Simulation summary

Ir(111) slab with a p(2×2) array of O adatoms in threefold fcc positions (¼ monolayer), surface Ir atom (bonded to H, O and 9 Ir; 1.2 Å below the adsorbate-free surface's top heavy atom; one of 2 alike) beside reacted H2 (split into 2 × H (on Ir)), adsorbed at a surface density of 0.98 × 10¹⁴ per cm²
functional: r2SCAN ΔSCF on r2SCAN+rVV10 geometries
remark: other products may be lower
Ir 4f7/2 core-electron binding energy (CEBE) from EF on a scale anchored to one measured line: 60.66 eV
Ir 4f7/2 CLS relative to the substrate component: -0.14 eV
ΔBE_initial(Ir 4f7/2) vs. substrate peak: -0.17 eV
final-state (screening) contribution to the Ir 4f7/2 binding energy shift from the substrate line: 0.03 eV